rev-vdW-DF2//r²SCAN+rVV10 run on clean Ru(101̄0), cell area 0.92 nm² (remark: r2SCAN+rVV10's magnetism here may be an artefact) finished: work function = 5.01 eV
HSE06 on r²SCAN geometries run on low-density amorphous InGaZnO₄ (5.24 g/cm³), Ga atom (bonded to 4 O at 1.80 to 1.94 Å), quenched sample no. 1, free of defects (remark: such values missed their lab check; a learned potential made the glass) finished: nuclear quadrupole coupling constant C_Q of ⁷¹Ga = 19.5 MHz
r²SCAN molecular dynamics run on initially bare Cu(111), then modified (added H: 6.1 per nm²), recoil ejection of H from the surface, kick along the outward normal to the H atom, which has 3 H-Cu bonds to the surface and is outermost, 0.66 nm² cell at 0 K, one trajectory after a recoil of 2.816 eV finished: restoring force on the hydrogen atom at t = 2.39 fs = 1.74 eV/Å, restoring force on the hydrogen atom at t = 5.28 fs = 1.93 eV/Å, restoring force on the hydrogen atom at t = 9.55 fs = 0.83 eV/Å, restoring force on the hydrogen atom at t = 14.9 fs = 0.34 eV/Å
RPBE//r²SCAN+rVV10 run on Ti(0001) with 7.6 F per nm² on its terrace, etch step *TiF + *F → TiF2(g) (the Ti is an adatom, and takes F from the terrace), 1.19 nm² cell (remark: not checked against measurements; its electronic state is in doubt; r2SCAN+rVV10's magnetism here may be an artefact; the initial surface has a lower form) finished: activation energy Ea = 0.41 eV
a collision-limit estimate on PBE0-D3(BJ) run on gas-phase reaction [BeCl2]2 → 2 BeCl2 (remark: not checked against measurements) finished: upper bound on log10(k∞/s⁻¹) at 200 °C = 4.4, upper bound on log10(k∞/s⁻¹) at 300 °C = 6.6, upper bound on log10(k∞/s⁻¹) at 400 °C = 8.1
B2GP-PLYP-D3(BJ)//ωB97X-D3(BJ) run on gas-phase dissociative electron attachment e⁻ + GeH2(NHMe2) → GeH(NHMe2) + H⁻ (remark: not checked against measurements) finished: thermochemical threshold at 0 K = 2.45 eV
rev-vdW-DF2 run on Ga in place of one Si atom 4.4 Å below the Si-terminated tetragonal WSi2(112) surface (remark: this method missed its lab check on pure metals) finished: formation energy of substitutional Ga at the Si site relative to GaH₃(g) − 3/2 H₂(g) and Si(s) = -0.84 eV
ωB97M-V/SMD//B3LYP-D4 run on aqueous-phase oxidative attack of H₂O₂ on the Ge–Ge bond of a Ge(OH)₃-GeH₃ cluster representing germanium, multistep oxidation in 1 M etchant with 3 extra explicit solvent waters (remark: this method missed its lab check; ωB97M-V's barriers for Ge and SiGe are far above those from measured etch rates) finished: largest free energy barrier at 25 °C measured from the reactants or any preceding minimum = 125.1 kJ mol⁻¹, common logarithm of the transition-state theory (TST) rate per bond per second in 1 molar etchant at 25 °C = -9.1, log10 of the bimolecular Eyring rate constant per bond (L mol⁻¹ s⁻¹, 25 °C, dilute limit) = -9.1
r²SCAN-D4//ωB97X-D3(BJ) run on gas-phase dissociative electron attachment e⁻ + SnMe3(CF3) → SnMe2(CF3) + CH3⁻ (remark: not checked against measurements) finished: thermochemical threshold at 0 K = 2.83 eV
LAK ΔSCF on r²SCAN geometries run on amorphous In-Ga-Zn oxide (In:Ga:Zn = 2:1:1), O atom (neighbours Zn at 1.93 Å (which has 4 O), Zn at 1.95 Å (4 O), In at 2.14 Å (6 O), Ga at 2.16 Å (5 O); 3.12 Å from the defect) at an O vacancy (charge 0; the missing O was bonded to 1 Ga and 2 Zn; nearest metals Ga at 1.6 Å, Zn at 1.6 Å, Zn at 2.8 Å, Zn at 3.0 Å and Zn at 3.3 Å) (remark: not checked against measurements; a learned potential made the glass) finished: O 1s core-level shift (CLS) from the mean O binding energy in the pristine film = -0.15 eV
RPBE on rescaled r²SCAN geometries run on Al₃Ti (space group I4/mmm), free-standing 1.14 nm thick (112) film, D022 structure, 5 atomic layers (remark: functionals differ widely on its moments) finished: largest local magnetic moment on any atom = 0.00 μB
PBE0-D3(BJ)/SMD//B3LYP-D4 run on aqueous-phase Si–O bond scission by H₃PO₄ + H₃O⁺ in the SiO₂ model cluster Si(OH)₃-OSi(OH)₃, microsolvated by 3 additional H2O, c(preassociated etchant) = 1 mol/L, associative path (remark: this method missed its lab check) finished: Gibbs free energy of the reactant complex relative to the separated reactants at 25 °C = 4.7 kJ mol⁻¹, Gibbs free energy of the first transition state (Si-O bond formation and H transfer) relative to the separated reactants at 25 °C = 53.0 kJ mol⁻¹, free energy of the adduct intermediate relative to the isolated reactants at 25 °C = 26.8 kJ mol⁻¹, free energy of the second transition state (Si–O bond breaking and 2 hydrogen transfers) with respect to the isolated reactants at 25 °C = 55.6 kJ mol⁻¹, ΔGPC relative to isolated reactants (T = 25 °C) = 16.1 kJ mol⁻¹
B3LYP-D4/C-PCM with 12 explicit outer waters run on uncharged aqueous species [Ni(C₈H₄O₄)(H₂O)₅], octahedral, triplet, ligand bound by 1 carboxyl O; ligand, in any protonation state: phthalate finished: avg. d(Ni–O_carboxyl) = 2.068 Å, average Ni–OH₂ bond length = 2.095 Å, number of solute–outer water hydrogen bonds with the solute as donor = 6, total number of HBs accepted from the outer solvating waters = 7
ωB97M-V//ωB97X-D3(BJ) run on loss of CH₃ from gas-phase CH₃CHF₂⁺ to form CHF₂⁺, parent molecule: 1,1-difluoroethane (remark: not checked against measurements) finished: dissociation energy at 0 K = 1.20 eV
DFT-PBEsol run on (213̄0)-plane 180° domain wall of wz-ZnO, IDB*, kink density 1 per 2.5 cells, wall displacement via kink migration, εxx = εyy = -2% with z along the polar axis (remark: not checked against measurements) finished: domain wall energy per unit area = 207.4 mJ/m², Ea for one-step motion of the whole domain wall, per unit area = 113.1 mJ/m², change in polarization across the domain wall = 188.1 μC/cm2
a collision-limit estimate on ωB97M(2)//PBE0-D3(BJ) run on gas-phase reaction Ga(hfac)3 → Ga(hfac)2 + hfac, hfac: hexafluoroacetylacetonato (remark: not checked against measurements) finished: upper bound on log10(k∞/s⁻¹) at 200 °C = -23.2, upper bound on log10(k∞/s⁻¹) at 300 °C = -15.4, upper bound on log10(k∞/s⁻¹) at 400 °C = -9.8
rev-vdW-DF2//r²SCAN+rVV10 run on amorphous SiO2 with 4.1 OH per nm², reaction O-H* + HfCl4 → O-HfCl3* + HCl at a full inhibitor layer of 2,2,6,6-tetramethyl-3,5-heptanedione (enol) (bound by Hthd + OH* → C11H19O2* + H2O; 1.4 per nm²), 1.45 nm² cell (remark: not checked against measurements; one patch of a glass that a learned potential made; the reference layer relaxed to a lower form; the slab has a lower form) finished: adsorbed-product state energy with respect to the isolated reactants = -0.37 eV, reaction energy from the separated reactants to the separated products = -0.55 eV
LAK run on AuAl (space group P2₁/m) (remark: not checked against measurements) finished: combined area of the spin-up and spin-down Fermi surfaces = 22.4 Å⁻², average Fermi velocity = 11.9 ×10⁵ m/s, DOS at EF = 0.212 states/(eV atom)
rev-vdW-DF2//r²SCAN+rVV10 run on Nb(110) + 3.3 Cl nm⁻² (terrace), etch step *NbCl3 + *Cl → NbCl4(g) (the Nb is an adatom, and takes Cl from the terrace), cell area 1.23 nm² (remark: not checked against measurements) finished: ΔE_rxn before desorption of the products = 0.16 eV
HISS run on interstitial O near the interface of amorphous SiO2 on amorphous InGaZnO4, 6.2 Å into the amorphous InGaZnO4 from interface 2, bonded to 1 In + 1 O + 1 Zn at charge +2, bonded to 2 Ga + 1 In + 1 Zn at charge -2 (remark: one site in one model; shallow levels aren't counted; includes a wider rearrangement of the stack; the defect moves or rebonds away from this site; its depth differs with its charge) finished: stable charge state at the VBM of amorphous InGaZnO₄ = 2 e, q at EF = E_CBM of amorphous InGaZnO₄ = -2 e
scalar-relativistic PBE0 run on two-atom system of uncharged Be and Tl in free space, lowest-lying state found, central collision (b = 0), energy in the centre-of-mass frame (remark: not checked against measurements; lacks spin-orbit coupling, which matters here) finished: minimum approach distance at an energy of 1 eV = 1.901 Å, minimum approach distance at an energy of 3 eV = 1.698 Å, minimum approach distance at an energy of 10 eV = 1.401 Å, minimum approach distance at an energy of 30 eV = 1.122 Å, minimum approach distance at an energy of 100 eV = 0.842 Å, minimum approach distance at an energy of 300 eV = 0.615 Å
ωB97M-V//PBE0-D3(BJ) run on gaseous NbBr3 finished: ground-state spin multiplicity (2S+1) = 3
DFT-HSE06 run on substitutional F on the S sublattice next to an adjacent V_S in the same S sublayer of unsupported monolayer 2H-MoS₂ (remark: not checked against measurements) finished: neutral formation energy with elemental references F₂ gas and α-sulfur = 2.25 eV
B2GP-PLYP-D3(BJ)//ωB97X-D3(BJ) run on electron-impact ion-pair formation from gas-phase Sb(SiH₃)₂ producing Sb(SiH₃)⁻ and SiH₃⁺ (remark: not checked against measurements) finished: thermochemical threshold at 0 K = 8.80 eV
PBEsol on rescaled r²SCAN geometries (VASP) run on Si (space group Fd-3m), Ga on Si's site at the coherent twin boundary on (111), charge 0, with its carrier, as in a heavily doped crystal, relative to its site in the bulk (remark: not checked against measurements) finished: site energy at 1.2 Å from the fault center (hexagonal stacking) = -0.056 eV, site energy ΔE in a cubic (ABC) stacking environment, 2.0 Å from the central plane of the planar defect = -0.036 eV
r²SCAN ΔSCF on r²SCAN+rVV10 geometries run on O(2×1)/Mo(110) with threefold-hollow adsorption at θ_O = 0.5, C atom (bonded to N and 2 C; one of 2 alike) of intact adsorbed benzotriazole, surface coverage 0.89 nm⁻² (remark: not checked against measurements) finished: core-level C 1s binding-energy shift (relative to C bonded to N and 2 C in gaseous benzotriazole, 1.38, 1.40 and 1.41 Å from its heavy neighbours, after adding the adsorbate-free surface's work function) = -0.43 eV, initial-state part of the C 1s shift (relative to C bonded to N and 2 C in gaseous benzotriazole, 1.38, 1.40 and 1.41 Å from its heavy neighbours, after adding the adsorbate-free surface's work function) = 2.03 eV, final-state (screening) part of the C 1s shift (relative to C bonded to N and 2 C in gaseous benzotriazole, 1.38, 1.40 and 1.41 Å from its heavy neighbours, after adding the adsorbate-free surface's work function) = -2.46 eV
HSE06 on r²SCAN geometries run on SnO2 (P42/mnm) with Se on 2.08% of the O sites (1.1×10²¹ cm⁻³), periodic array of neutral dopants, at the undoped r2SCAN lattice, site symmetry m, no spin-orbit coupling (remark: not checked against measurements; another form is close in energy, and other methods may prefer it) finished: calculated mean energy of the second-lowest Se p level in the gap (above the valence band edge) = 0.970 eV, calculated bottom of the second-lowest Se p level in the gap (above the valence band edge) = 0.940 eV, calculated top of the second-lowest Se p level in the gap (above the valence band edge) = 0.990 eV, filling of the second-lowest Se p level in the gap = 100 %, share on Se of the second-lowest Se p level in the gap = 49 %
r²SCAN+rVV10 on r²SCAN geometries run on clean W(100), one impact of a neutral 8 eV He atom, incident along the normal, on a line that passes 0.81 Å from W at the top and 1.67 Å from W 1.5 Å below the top, slab at 0 K, at the moment of the greatest force on the projectile (remark: not checked against measurements; one trajectory, not a mean) finished: potential energy V (zero for the slab at rest with the projectile far away) = 5.73 eV
DFT-r2SCAN run on amorphous InGaZnO_x (In/Ga/Zn molar ratio 2/2/1), O atom (of a hydroxyl; neighbours Ga at 1.92 Å (which has 5 O), In at 2.29 Å (6 O), In at 2.43 Å (5 O); H at 1.004 Å; 1.0 Å from the defect) at interstitial H (charge -1; as a hydroxyl; nearest metals Ga at 2.4 Å, Zn at 2.6 Å, Zn at 2.6 Å, In at 2.8 Å and Ga at 2.9 Å) (remark: not checked against measurements; a learned potential made the glass; it may ionize in a larger cell; metals trap two of the electrons, and in HSE06 such forms are almost never as stable as charge +1; without the cell's charged background, about 0.2 eV higher per unit of positive charge; with the core hole its sign may differ) finished: O 1s binding energy shift in the initial-state approximation, relative to the O mean in the pristine film = 0.68 eV, initial-state O 1s core-level binding energy shift relative to the same atom in the defect-free structure = 0.62 eV
B2GP-PLYP-D3(BJ)//ωB97X-D3(BJ) run on the gas-phase dissociative ionization e⁻ + Nb(NtBu)H3 → Nb(NtBu)H2⁺ (rearranged) + H + 2 e⁻ (remark: not checked against measurements; a ground state's spin is unsure) finished: thermochemical threshold at 0 K = 10.22 eV
optB88-vdW//rev-vdW-DF2 run on C40 NbSi2 (space group P6422) finished: enthalpy of formation = -0.41 eV atom⁻¹ [experimental value: formation enthalpy -138.1 kJ/mol (hexagonal, 298 K)]
r²SCAN+rVV10 run on polar orthorhombic (Pca21) HfO₂ with La on 12.5% of the cation sites and compensating vacancies on 3.12% of the O sites, (001)-oriented film at -2% biaxial strain, single Hf₂₈La₄O₆₂ special quasirandom structure (remark: the polar phase is strongly distorted) finished: effective CN of La = 7.4, mean interatomic distance from La to its bonded neighbors = 2.422 Å, effective CN of Hf = 6.5, mean interatomic distance from Hf to its bonded neighbors = 2.113 Å, effective CN of O = 3.2, mean interatomic distance from O to its bonded neighbors = 2.125 Å